Computed values

NdRh2P2 (#129); DFT (r2SCAN); mean Bader effective charge Q$_B$ of Nd 1.63 e; mean Bader effective charge Q$_B$ of Rh -0.39 e; mean Bader effective charge Q$_B$ of P -0.42 e